DFT results

crystal	system	theory	remark	result
single-layer Ga2Se3 with an α-In2Se3-type structure	with -4% biaxial strain applied, after relaxing an initially polar structure, 4-fold metal sites below 6-fold metal sites	HSE06 on r2SCAN+rVV10 geometries	not checked against measurements	top of the valence band at 0.23 of the distance from Γ to M referred to the vacuum level above -6.235 eV; conduction band minimum at M relative to the top vacuum level -4.550 eV
5-layer stack of GaSe in AbbA BccB CaaC AbbA BccB stacking	atomic planes listed from the bottom, A/B/C for anions and a/b/c for cations	LDA	not checked against measurements	E_VBM − E_vac (top side) -5.321 eV; CBM vs. vacuum (top surface) -4.219 eV
2L α-In2Se3 (AbBcA/BaCcB, tetrahedral sides outward)	εxx = εyy = +1%, atomic planes listed from the bottom, A/B/C for anions and a/b/c for cations	r2SCAN+rVV10	not checked against measurements	valence band edge vs. the vacuum level above the top surface (at 0.42 of the way along Γ→K) -5.332 eV; VBM weight on layer 1 from the bottom 51 %; VBM weight on layer 2 from the bottom 49 %; zone-center conduction-band minimum (CBM) measured from the upper-surface vacuum level -4.382 eV; wavefunction weight on layer 1 from the bottom at the conduction band edge Ec 49 %; wavefunction weight on layer 2 from the bottom at the conduction band edge Ec 51 %
parallel-stacked HfS2 (top)/ZrS2 (bottom) bilayer in the AbC BcA configuration	stacking notation starts at the bottom, capitals mark anions, common in-plane lattice imposed on the layers	HSE06 on r2SCAN+rVV10 geometries	not checked against measurements	E_VBM(Γ) − E_vac (top side) -7.032 eV; VBM weight on layer 1 from the bottom 64 %; VBM weight on layer 2 from the bottom 36 %; conduction band minimum at M relative to the top vacuum level -5.174 eV; wavefunction weight on layer 1 from the bottom at the conduction band edge Ec 82 %; wavefunction weight on layer 2 from the bottom at the conduction band edge Ec 18 %